First-principles data

CsSnSe2S (P-1) / r2SCAN+rVV10 / phonon cutoff frequency 352 1/cm / mean vibrational frequency 135 1/cm / Debye temperature from the mean phonon frequency 258 K / largest phonon band gap 47 1/cm / zero-point vibrational energy 25.0 meV atom⁻¹ / constant-volume specific heat (Cv, 298 K) 0.269 J/g·K
BaCuCoF₆ (C2, #5) / r2SCAN+U and HSE06 / maximum longitudinal piezoelectric coefficient e33* 0.48 C m⁻² / unsigned hydrostatic piezo coefficient dh 3.8 pC/N / highest thickness coupling coefficient k_t² 4.4 % / highest transverse thin-film piezoelectric coefficient e31,f 0.79 C m⁻²
Cu₂ZnIn₂S₅ (Cm, #8), valence-band holes / r2SCAN with spin–orbit coupling (remark: The undoped crystal's own electrons and holes change the coefficient by 10 μV/K or more up to 10¹⁹ per cm³ at 600 K and up to 10²⁰ at 900 K, and the second set's often at heavier doping and lower temperature too. Those values, of which some even have their sign reversed, hang on the gap, and on giving electrons and holes the same relaxation time. r2SCAN usually makes a gap too narrow. HSE06 gives these bands a gap of 1.17 eV) / highest power factor normalised by the relaxation time at 300 K 7.0 ×10¹⁰ W/(m K² s) / highest power factor normalised by the relaxation time at 600 K 12 ×10¹⁰ W/(m K² s) / highest power factor normalised by the relaxation time at 900 K 19 ×10¹⁰ W/(m K² s)
SrSb₂ (P2₁/m, #11), valence-band holes / HSE06 with spin–orbit coupling / Seebeck coefficient S at T = 900 K and doping concentration 1e+18 cm⁻³ -39 μV/K / Seebeck coefficient S at T = 900 K and doping concentration 1e+19 cm⁻³ -19 μV/K / Seebeck coefficient S at T = 900 K and doping concentration 1e+20 cm⁻³ 102 μV/K / Seebeck coefficient S at T = 900 K and doping concentration 1e+21 cm⁻³ 61 μV/K
Ba5In4Te4S7 (Imm2) / r2SCAN+rVV10 / mean onsite force constant of the barium atoms 64 N/m / mean onsite force constant of the indium atoms 147 N/m / mean onsite force constant of the tellurium atoms 86 N/m / mean onsite force constant of the sulfur atoms 96 N/m
Zn₃Sb₄O₆F₆ (I4̄3m, #217) / r2SCAN meta-GGA / average electronic dielectric constant 3.47
skutterudite iridium triphosphide, valence-band holes / HSE06 with spin–orbit coupling / Seebeck coefficient S at T = 300 K and doping concentration 1e+18 cm⁻³ 266 μV/K / Seebeck coefficient S at T = 300 K and doping concentration 1e+19 cm⁻³ 102 μV/K / Seebeck coefficient S at T = 300 K and doping concentration 1e+20 cm⁻³ 27 μV/K
AlSiTe (R-3m) / r2SCAN with spin–orbit coupling (remark: The undoped crystal's own electrons and holes change the coefficient by 10 μV/K or more up to 10¹⁸ per cm³ at 900 K, and the second set's often at heavier doping and lower temperature too. Those values hang on the gap, and on giving electrons and holes the same relaxation time. r2SCAN usually makes a gap too narrow. HSE06 gives these bands a gap of 1.44 eV) / intrinsic carrier density at 600 K 1.4e+15 cm⁻³ / intrinsic carrier density at 900 K 1e+17 cm⁻³